Compound  Symmetry  Method  Result
MnMgGe  P4/nmm  DFT (r2SCAN)  mean atoms-in-molecules (AIM) basin volume for Mg 6.7 Å3; mean atoms-in-molecules (AIM) basin volume for Mn 14.6 Å3; mean atoms-in-molecules (AIM) basin volume for Ge 31.4 Å3
HgAgCs$_2$F$_6$  I4/mmm  DFT (r2SCAN)  mean atoms-in-molecules (AIM) basin volume for Cs 33.3 Å3; mean atoms-in-molecules (AIM) basin volume for Ag 15.2 Å3; mean atoms-in-molecules (AIM) basin volume for Hg 17.9 Å3; mean atoms-in-molecules (AIM) basin volume for F 14.9 Å3
Sn$_4$Al$_2$La$_3$  C2/m  DFT (r2SCAN)  mean atoms-in-molecules (AIM) basin volume for La 25.5 Å3; mean atoms-in-molecules (AIM) basin volume for Al 18.8 Å3; mean atoms-in-molecules (AIM) basin volume for Sn 35.3 Å3
RhNi$_3$Ge$_4$  Pm  DFT (r2SCAN)  mean atoms-in-molecules (AIM) basin volume for Ni 12.0 Å3; mean atoms-in-molecules (AIM) basin volume for Rh 16.3 Å3; mean atoms-in-molecules (AIM) basin volume for Ge 14.5 Å3
Cd$_8$Sr$_3$Ge$_4$  I4/mmm  DFT (r2SCAN)  mean atoms-in-molecules (AIM) basin volume for Sr 20.7 Å3; mean atoms-in-molecules (AIM) basin volume for Cd 24.3 Å3; mean atoms-in-molecules (AIM) basin volume for Ge 27.4 Å3
BaRh2GeP  I4mm  DFT (r2SCAN)  mean atoms-in-molecules (AIM) basin volume for Ba 26.5 Å3; mean atoms-in-molecules (AIM) basin volume for Rh 18.3 Å3; mean atoms-in-molecules (AIM) basin volume for Ge 21.6 Å3; mean atoms-in-molecules (AIM) basin volume for P 19.6 Å3
YAuSnSeS2  Cmcm  r²SCAN+rVV10  mean atoms-in-molecules (AIM) basin volume for Y 14.6 Å3; mean atoms-in-molecules (AIM) basin volume for Au 25.3 Å3; mean atoms-in-molecules (AIM) basin volume for Sn 22.3 Å3; mean atoms-in-molecules (AIM) basin volume for Se 30.1 Å3; mean atoms-in-molecules (AIM) basin volume for S 28.3 Å3
NaLi2InBr6  R3  r²SCAN+rVV10  mean atoms-in-molecules (AIM) basin volume for Na 9.3 Å3; mean atoms-in-molecules (AIM) basin volume for Li 3.9 Å3; mean atoms-in-molecules (AIM) basin volume for In 15.2 Å3; mean atoms-in-molecules (AIM) basin volume for Br 37.5 Å3
Zn$_{10}$Au$_3$Ag$_3$  P$\bar{6}$2m  DFT (r2SCAN)  mean atoms-in-molecules (AIM) basin volume for Ag 18.2 Å3; mean atoms-in-molecules (AIM) basin volume for Au 21.8 Å3; mean atoms-in-molecules (AIM) basin volume for Zn 13.6 Å3
Sn$_3$AlPt$_{12}$  P4/mmm  DFT (r2SCAN)  mean atoms-in-molecules (AIM) basin volume for Pt 17.4 Å3; mean atoms-in-molecules (AIM) basin volume for Al 5.3 Å3; mean atoms-in-molecules (AIM) basin volume for Sn 13.5 Å3
Pd$_6$MgP  R$\bar{3}$  DFT (r2SCAN)  mean atoms-in-molecules (AIM) basin volume for Mg 5.9 Å3; mean atoms-in-molecules (AIM) basin volume for Pd 17.9 Å3; mean atoms-in-molecules (AIM) basin volume for P 10.6 Å3
C$_{15}$H$_{10}$F$_3$NO$_2$  P2$_1$  r²SCAN+rVV10  mean atoms-in-molecules (AIM) basin volume for C 9.6 Å3; mean atoms-in-molecules (AIM) basin volume for H 5.9 Å3; mean atoms-in-molecules (AIM) basin volume for O 13.7 Å3; mean atoms-in-molecules (AIM) basin volume for N 10.7 Å3; mean atoms-in-molecules (AIM) basin volume for F 14.9 Å3
C$_{15}$H$_{14}$CuIN$_6$O$_2$  P$\bar{1}$  r²SCAN+rVV10  mean atoms-in-molecules (AIM) basin volume for Cu 14.4 Å3; mean atoms-in-molecules (AIM) basin volume for C 10.0 Å3; mean atoms-in-molecules (AIM) basin volume for O 13.4 Å3; mean atoms-in-molecules (AIM) basin volume for N 11.6 Å3; mean atoms-in-molecules (AIM) basin volume for H 6.6 Å3; mean atoms-in-molecules (AIM) basin volume for I 49.5 Å3
L12 Ir$_3$Ta  Pm$\bar{3}$m  DFT (r2SCAN)  mean atoms-in-molecules (AIM) basin volume for Ta 11.1 Å3; mean atoms-in-molecules (AIM) basin volume for Ir 16.0 Å3
Sr$_3$OS$_2$  C2/c  DFT (r2SCAN)  mean atoms-in-molecules (AIM) basin volume for Sr 18.8 Å3; mean atoms-in-molecules (AIM) basin volume for O 21.7 Å3; mean atoms-in-molecules (AIM) basin volume for S 34.0 Å3
RuMgSi  Pnma  DFT (r2SCAN)  mean atoms-in-molecules (AIM) basin volume for Mg 5.7 Å3; mean atoms-in-molecules (AIM) basin volume for Ru 23.6 Å3; mean atoms-in-molecules (AIM) basin volume for Si 16.5 Å3
MgK$_2$CsF$_5$  Immm  DFT (r2SCAN)  mean atoms-in-molecules (AIM) basin volume for Cs 33.1 Å3; mean atoms-in-molecules (AIM) basin volume for K 19.1 Å3; mean atoms-in-molecules (AIM) basin volume for Mg 4.5 Å3; mean atoms-in-molecules (AIM) basin volume for F 15.6 Å3
Ba3SrNb2O9  P63/m  DFT (r2SCAN)  mean atoms-in-molecules (AIM) basin volume for Ba 24.6 Å3; mean atoms-in-molecules (AIM) basin volume for Sr 16.3 Å3; mean atoms-in-molecules (AIM) basin volume for Nb 9.1 Å3; mean atoms-in-molecules (AIM) basin volume for O 15.5 Å3
Au$_2$Ir$_2$La$_5$  Cmce  DFT (r2SCAN)  mean atoms-in-molecules (AIM) basin volume for La 23.1 Å3; mean atoms-in-molecules (AIM) basin volume for Ir 29.6 Å3; mean atoms-in-molecules (AIM) basin volume for Au 35.6 Å3
CoSr$_2$RaO$_5$  I4/mcm  r²SCAN+U  mean atoms-in-molecules (AIM) basin volume for Ra 25.5 Å3; mean atoms-in-molecules (AIM) basin volume for Sr 16.4 Å3; mean atoms-in-molecules (AIM) basin volume for Co 8.9 Å3; mean atoms-in-molecules (AIM) basin volume for O 15.0 Å3
C$_{28}$H$_{20}$N$_4$O$_{10}$  P$\bar{1}$  r²SCAN+rVV10  mean atoms-in-molecules (AIM) basin volume for C 8.8 Å3; mean atoms-in-molecules (AIM) basin volume for H 5.5 Å3; mean atoms-in-molecules (AIM) basin volume for O 16.4 Å3; mean atoms-in-molecules (AIM) basin volume for N 11.4 Å3
V  Im-3m  DFT (r2SCAN)  mean atoms-in-molecules (AIM) basin volume for V 13.3 Å3
Rb3Pb2Br2Cl5  I4/mmm  r²SCAN+rVV10  mean atoms-in-molecules (AIM) basin volume for Rb 32.6 Å3; mean atoms-in-molecules (AIM) basin volume for Pb 22.7 Å3; mean atoms-in-molecules (AIM) basin volume for Br 50.1 Å3; mean atoms-in-molecules (AIM) basin volume for Cl 35.9 Å3
Na4TcN3  Cc  DFT (r2SCAN)  mean atoms-in-molecules (AIM) basin volume for Na 9.6 Å3; mean atoms-in-molecules (AIM) basin volume for Tc 23.9 Å3; mean atoms-in-molecules (AIM) basin volume for N 22.4 Å3